CoFe2Ni (space group Cm, no. 8) was studied in GGA-PBE, where its minimum nearest-neighbour distance equals 2.469 Å.